First-principles data

| Compound | Symmetry | Case | Functional | Remark | Result |
|---|---|---|---|---|---|
| Ta(NH2)Cp(CO) adsorbed on N-terminated ε-TaN(10-11) | - | - | optB88-vdW//rev-vdW-DF2 | the same calculation in rev-vdW-DF2 missed its lab check | E_f [Ta(s)/CH4(g)/H2O(g)/NH3(g)/H2(g) references] 2.15 eV |
| a-In–Ga–Zn–O with cation ratio In:Ga:Zn = 2:2:1 | - | 12 O atoms (those within 4 Å of the defect) at interstitial H (charge -1; as H on metal; nearest metals In at 1.9 Å, In at 2.0 Å, Ga at 2.6 Å, Ga at 3.1 Å and In at 3.1 Å) | DFT-r2SCAN | not checked against measurements; a learned potential made the glass; usually not the lowest form at this charge; without the cell's charged background, about 0.2 eV higher per unit of positive charge | average defect-induced change in the initial-state O 1s binding energy of the same atoms -0.11 eV |
| wurtzite GaN | P6_3mc, No. 186 | P_N-H_i complex, charge +1, Cs symmetry, local vibrational mode: the 2nd highest of 6 found about its light atoms, a bend or wag of H across its bond to N | PBEsol at r2SCAN's lattice | the structure may be metastable in r2SCAN | harmonic frequency 1102 1/cm |
| two-atom system of uncharged He and Se in free space | - | b = 0 trajectory on the lowest electronic state found, as a function of relative translational energy | scalar-relativistic ωB97M-V | not checked against measurements | closest-approach distance at 1 eV 1.912 Å; closest-approach distance at 3 eV 1.328 Å; closest-approach distance at 10 eV 1.035 Å; closest-approach distance at 30 eV 0.818 Å; closest-approach distance at 100 eV 0.593 Å; closest-approach distance at 300 eV 0.3945 Å |
| bare Ru(0001) surface | - | reaction SiH2(NEt2)2 → SiH(NEt2)2* + H* (SiH2(NEt2)2 = bis(diethylamino)silane) at a full inhibitor layer of (dimethylamino)trimethylsilane (bound by SiMe3(NMe2) → SiC5H14N* + ½ H2; 1.9 per nm²), cell footprint 1.57 nm², gas pressure set to 10 Pa | transition-state theory on optB88-vdW//r2SCAN+rVV10 | not checked against measurements; from a constrained structure, not a true saddle; the inhibitors move aside, over an unknown barrier; the rate leaves out the wait in a deeper state, so may be far too fast; the top may be a constrained point on the way into the layer; with estimated vibrations | Arrhenius activation energy of the reaction from the adsorbed state at 250 °C 0.44 eV; log10 of the rate constant from the adsorbed state in s⁻¹ at 250 °C 7.8; decadic logarithm of the reverse reaction rate constant, k in s⁻¹, at 250 °C 1.0; log10 γ (γ = reaction probability per collision) at 250 °C -5.5 |
| wurtzite AlN | - | N_Al defect, charge +2, atom: N with 4 N at 1.57 to 1.58 Å, part of the defect | PBEsol ΔSCF on r2SCAN geometries | such values missed their lab check | N 1s binding energy shift with respect to the pristine bulk 8.41 eV |
| initially adsorbate-free anatase TiO2(101) with 5.2 × 10¹⁴ O atoms/cm² replaced, 2 Br for each O | - | 1.16 nm^2 surface supercell | r2SCAN+rVV10 | a rebuilt layer, which a real surface needn't reach; from a provisional projection | pre-modification ⟨ICOHP(Ti–O)⟩ over unbroken backbonds of outward-displaced surface Ti coordinated by 1 added Br -5.04 eV; mean ICOHP per surviving Ti–O back bond on the modified surface (lifted surface Ti bonded to 1 of the added Br atoms) -5.12 eV |
| rock salt Al0.83Sc0.17N with Y on 12.5% of the cation sites | - | stress-free, one quasi-random Al34Sc8Y6N48 cell | DFT-r2SCAN | not checked against measurements | a lattice parameter 4.278 Å |
| self-trapped-hole peroxide state (q = +2) in a-In-Ga-Zn-O with In:Ga:Zn = 4:1:1 | - | in a few-Å radius around an O site at the VB edge, original nearest neighbors Zn 1.98 Å, In 2.05 Å, In 2.13 Å | DFT-r2SCAN | a learned potential made the glass; not checked against measurements, and a related check on crystals missed; a single hole may be bound too weakly; one site in one model | (+1/+2) level's depth below the conduction band minimum 0.88 eV; (+1/+2) level relative to the valence band maximum 0.34 eV |
| the gas-phase reaction WCl5 + H2O → WCl4(OH) + HCl | - | - | transition-state theory on ωB97M(2)//PBE0-D3(BJ) | not checked against measurements; spin-orbit coupling is treated only roughly; the barrier from the reactants' complex may be much higher | log10 k_eff (s⁻¹) per molecule at 100 Pa co-reactant pressure and 200 °C 1.5; log10 k_eff (s⁻¹) per molecule at 100 Pa co-reactant pressure and 300 °C 1.7; log10 k_eff (s⁻¹) per molecule at 100 Pa co-reactant pressure and 400 °C 1.9 |
| amorphous SiO2 with 4.1 OH/nm² | - | reaction [C2H3O2]* + Mo(CO)6 → [C2H3O2]Mo(CO)5* + CO at a full inhibitor layer of acetic acid (bound by AcOH + OH* → C2H3O2* + H2O; 3.4 per nm²), less one molecule per cell,, cell footprint 1.45 nm², gas pressure set to 10 Pa | transition-state theory on rev-vdW-DF2//r2SCAN+rVV10 | not checked against measurements; one patch of a glass that a learned potential made; the slab has a lower form; with estimated vibrations | log10 of the rate constant from the adsorbed state in s⁻¹ at 250 °C -0.1 |
| Si(100)-(2×1) with one OH and one H on each dimer (OH all on the same side of the row) and adsorbed Mo(CO)6 | - | molecular adsorbate, areal density 0.85 nm⁻² | r2SCAN+rVV10 | - | surface distortion energy 0.08 eV; E_def(adsorbate) 0.02 eV; interaction energy between the distorted adsorbate and distorted surface -0.57 eV; E_ads,nl (nonlocal dispersion part of the adsorption energy) -0.40 eV |